crystal  space group  case  method  remark  result  measured
hafnium(IV) chloride (HfCl₄)  C2/c, monoclinic  -  PBE+D3(BJ)  doubtful  unit-cell parameter b 7.330 Å  -
AlGaMgS₄  -  sheet  WC  doubtful  E_vac − EF 7.3 eV  -
wurtzite beryllium selenide  -  -  PBE+D2  -  bulk modulus B0 83 GPa  BeSe (F-43m): bulk modulus 92.2 GPa
C15 MgCu₂  -  under an applied pressure of 10 GPa  RPBE  without LO-TO splitting  ω_max(Γ) 345 cm^-1  -
Pb₅SnS₄Se₂  C2/m, monoclinic  -  PET-OMAD-S (machine-learned potential)  -  V/N 26 Å3/atom  -
Ba₂Bi₂Se₅  P-3m1, trigonal  -  LDA (VWN)  -  electron band mass 0.21 mₑ  -
NaMgBO₃  C2/c, monoclinic  +1% axial strain in the [100] direction  DFT (PBEsol)  -  ΔE vs. the undeformed cell 0.619 meV atom⁻¹; σ (uniaxial, tension positive) 1.965 GPa  -
MnFeNi₆  P4/mmm, tetragonal  -  DFT (PBE)  -  magnetic moment 1.3 μB per atom  -
BaSrRuO4  I4mm  -1.5% biaxial strain in the (001) plane  LAK  -  D(E) averaged from about 0.2 eV below to about 0.2 eV above EF 0.473 states/eV per atom  -
ZnSnS₃  P3m1, trigonal  initial symmetry: Cm (No. 8)  revPBE+D3  doubtful: it includes the strain energy of another functional's geometry  E_form -0.6 eV per atom  -
copper indium oxide (CuInO₂)  I4mm, tetragonal  under an applied pressure of 8 GPa  DFT-LDA  -  theoretical bandgap 0.0 eV  -
GaAlSb2  R3m  -  DFT (PBE)  -  V/N 30 Å3/atom  -
NbMo₃As₄  Pm, monoclinic  -0.5% (001) biaxial strain  DFT (PBEsol)  -  V/N 16 Å3/atom  -
ZrWMo₂N₄  P2/m, monoclinic  -  LAK  -  theoretical bandgap 0.0 eV  -
InAlPAs  R3m, rhombohedral  same cell size and shape as InGaPAs  PET-OMat-S (machine-learned potential)  without LO-TO splitting  ω_max(Γ) 356 cm^-1  -
24R-SiC  R3m  +3% biaxial strain in the (0001) plane, other dimensions held  DFT (PBEsol)  -  electron band mass 0.41 mₑ  unstrained SiC (phase not stated): electron mass 0.6 m_e